Calculated properties

Crystal  Space group  System  Theory  Remark  Result
BaSrF2(11-20) slab  #166  11.0 Å film  r²SCAN  -  electron work function 2.2 eV
Ca2Ni3AgSb4  #115  substitutional Au on the Ag site, 1 in 4  r²SCAN  -  DOS near EF (about ±0.4 eV) 0.457 states/eV per atom
BiSb5SeTe8  #1  neutral vacancy on the Te sublattice (site 8 of 8), 30-atom cell  HSE06+D3  -  calculated widest band gap in the vicinity of the Fermi level 0.405 eV; calculated HOMO-LUMO gap 0.405 eV
Ba2RuAlO6  #166  neutral antisite Ru on the Al sublattice (site 1 of 2), 40-atom cell  PBEsol  not the ground state; doubtful: the moment doesn't fit the electron count, so bands are partly filled on this k-mesh  total spin magnetic moment of the cell 8.5 μB; largest single-site spin moment (m_max) 1.475 μB
La2YRhPd2Sn3  #38  -  PBEsol  -  DOS near EF (about ±0.2 eV) 0.462 states/eV per atom; GH 42.61 GPa; Hill Young's modulus EH 112.1 GPa; polycrystalline Poisson's ratio ν (Hill average) 0.316; longitudinal acoustic velocity (polycrystalline average) 4.284 km/s; transverse acoustic velocity vT in polycrystalline form 2.224 km/s
Ti2NAs  #160  -  r2SCAN+D3(BJ)  -  ΔEf -1.5 eV atom⁻¹
YSi  Cmcm  -  LDA  -  ΔEf -0.9 eV atom⁻¹
Ag7Sn3  #12  -  WC  -  DOS near EF (about ±0.4 eV) 0.319 states/eV per atom